InIBr (C2) | r2SCAN+rVV10 | energy separation ΔE to the next valence band: 0.86 eV
SrPt4Ge2 (P4_2/mnm) | DFT-r2SCAN | K_0: 159 GPa
LiPTeO5 (P-1) | DFT-HSE06 | calculated energy gap: 5.16 eV
LaPt2CuGa (I-4m2) | DFT-r2SCAN | lightness (L*): 76 | CIELAB a* (+ red, − green): 1 | CIELAB yellow-blue coordinate b*: -1 | colour coordinate C* (CIELAB): 1
RaCoF6 (P-1) | r2SCAN+U | distance between the nearest cobalt and fluorine atoms: 1.79 angstrom | distance between the nearest radium and fluorine atoms: 2.85 angstrom
TlHg6Se4Br5 (I4/m) | r2SCAN+rVV10 shifted to the HSE06 gap | refractive index at 589 nm (E ⊥ c): 2.65 | refractive index for 589 nm light polarised parallel to the c-axis: 2.62
lead sulphide (P6_3mc) | r2SCAN+rVV10 shifted to the HSE06 gap | refractive index at 589 nm (E ⊥ c): 3.79 | refractive index for 589 nm light polarised parallel to the c-axis: 4.12 [experiment: PbS (Fm-3m): refractive index 3.91 (average index, visible light); PbS (rock salt, Fm-3m): refractive index 4.1 (300 K)]
Y2Au2Ga3 (C2/m) | DFT-r2SCAN | calculated band-gap energy (incl. SOC): 0.00 eV